When ordered Sc$_{0.25}$Ga$_{0.25}$Al$_{0.5}$N in Cmmm, orthorhombic is calculated with LDA, the reciprocal of the direction-averaged inverse hole effective mass is 0.587 mₑ.

When HfTiN$_2$S in I4mm, tetragonal is calculated with LDA, the reciprocal of the direction-averaged inverse hole effective mass is 0.425 mₑ, the G$_{VRH}$ is 26.98 GPa, the VRH Young's modulus is 76.17 GPa, the C$_{11}$ is 187.9 GPa and the C$_{12}$ is 124.1 GPa.

We ran PBEsol on ordered CaTe$_{0.25}$Se$_{0.75}$ in R$\bar{3}$m, rhombohedral and found that its reciprocal of the direction-averaged inverse hole effective mass is 0.426 mₑ, its G$_{VRH}$ is 32.09 GPa, its VRH Young's modulus is 78.95 GPa, its C$_{11}$ is 88.91 GPa and its C$_{12}$ is 24.94 GPa.

We ran r2SCAN on ordered SrZn$_{0.75}$Hg$_{0.25}$As in P1, triclinic and found that its reciprocal of the direction-averaged inverse hole effective mass is 0.712 mₑ.

When ordered ScBr$_2$I$_{0.5}$Cl$_{0.5}$ in Cm, monoclinic is calculated with LDA, the reciprocal of the direction-averaged inverse hole effective mass is 0.933 mₑ and the largest normal-mode wavenumber at the simulation cell's Brillouin-zone center is 320.8 cm^-1.

We ran r2SCAN on HgTl$_2$PbCl$_4$ in C2/m, monoclinic and found that its reciprocal of the direction-averaged inverse hole effective mass is 0.562 mₑ.

When Al$_3$BN$_2$P$_2$ in P$\bar{4}$m2, tetragonal is calculated with PBEsol (remark: doubtful: the gap is so narrow that the bands may be inverted), the reciprocal of the direction-averaged inverse hole effective mass is 0.422 mₑ.

We ran r2SCAN on BiSeO in I4/mmm, tetragonal (remark: doubtful) and found that its reciprocal of the direction-averaged inverse hole effective mass is 0.628 mₑ.

When CsRbLiInH$_6$ in P3m1, trigonal is calculated with mBEEF (remark: doubtful: the cell isn't fully relaxed), the reciprocal of the direction-averaged inverse hole effective mass is 1.004 mₑ.

When AgFe$_2$IO$_6$ in R3, rhombohedral is calculated with PBEsol, the reciprocal of the direction-averaged inverse hole effective mass is 1.374 mₑ, the C$_{11}$ is 153.8 GPa, the C$_{12}$ is 90.86 GPa, the C$_{13}$ is 43.50 GPa and the C$_{33}$ is 91.66 GPa.

We ran LDA+U on AgPN$_2$ in I$\bar{4}$2d, tetragonal and found that its reciprocal of the direction-averaged inverse hole effective mass is 1.265 mₑ.

When CsHBrI in Pm, monoclinic is calculated with MVS (remark: doubtful), the reciprocal of the direction-averaged inverse hole effective mass is 1.322 mₑ.

When Sr$_2$AuP in Fm$\bar{3}$m, cubic is calculated with PBEsol, the reciprocal of the direction-averaged inverse hole effective mass is 0.152 mₑ, the G$_{VRH}$ is 30.61 GPa, the VRH Young's modulus is 76.53 GPa, the C$_{11}$ is 109.0 GPa and the C$_{12}$ is 22.03 GPa.

We ran mBJ on Hf$_2$PbSiO$_8$ in Cmm2, orthorhombic and found that its reciprocal of the direction-averaged inverse hole effective mass is 2.547 mₑ.

We ran r2SCAN on TiAuAl in F$\bar{4}$3m, cubic (remark: doubtful: two programs disagree under PBEsol) and found that its reciprocal of the direction-averaged inverse hole effective mass is 1.625 mₑ.

We ran OFR2 on TiRhAs in F$\bar{4}$3m, cubic and found that its reciprocal of the direction-averaged inverse hole effective mass is 0.567 mₑ.